DFT results

crystal	symmetry	method	remark	E_form [eV atom⁻¹]
La2SnO5	Pbam, no. 55	SCAN+rVV10	-	-3.14
PtNi2Cu3	P3m1, no. 156	MACE-MPA-0 (machine-learned potential)	-	0.01
MgTiNi2Sb2	I-42d, no. 122	HSE06	-	-0.68
Cd2Ga8P8SeS	Pm, no. 6	HSE06	-	-0.52
Rb2AsSnH	P21/m, no. 11	HSE06	-	-0.35
Hf3ZrIr4Sn4	Pm, no. 6	SevenNet-l3i5 (machine-learned potential)	doubtful: it relaxed to a cell whose proportions differ from the given one's by over 8%	-0.58
CaCdCu4O6	Pmm2, no. 25	SevenNet-0 (machine-learned potential)	-	-1.05
HfZrTi2S8	P-1, no. 2	rVV10	-	-1.55
Ga3AlP2NAs	Pm, no. 6	PET-OMAD-S (machine-learned potential)	-	-0.32
VMo4	R-3m, no. 166	vdW-DF-cx	doubtful: it includes the strain energy of another functional's geometry	-0.09
Zr2TaNbNi4Ge8	I4mm, no. 107	GGA-PBEsol	-	-0.53
FrNa2P	Pmmn, no. 59	r²SCAN	-	-0.39
KTlO	C2/m, no. 12	r²SCAN	-	-1.13
YInI6	C2, no. 5	r2SCAN+D3(BJ)	-	-1.40
SrIrSi	P213, no. 198	LDA	doubtful: it includes the strain energy of another functional's geometry	-0.72
Mn2Fe4CoNiPd4	Pmm2, no. 25	HSE06	doubtful: it includes the strain energy of another functional's geometry	-0.26